We ran PBEsol on Ca5Au4Ge (P4/mmm) and found that its volume is 23 Å³/atom.
We ran MACE-MPA-0 (machine-learned potential) on Sc8Si4CN (Cmmm) and found that its volume is 18 Å³/atom.